Q: What does ωB97M-V/SMD//B3LYP-D4 give for the third intermediate in the aqueous cleavage of the Si-N bond of Si(OH)3-N(CH3)SiH3 (a cluster model of SiCN) by F⁻ (3 further explicit waters, etchant at 1 mol/L, associative path; at this point: adduct)?
A: The Wiberg index of the scissile Si–N bond to the leaving group is 0.33, the central Si atomic charge (IAO) is 1.86 e, the leaving-nitrogen IAO charge is -0.79 e and the WBI(Si–F, new bond) is 0.50.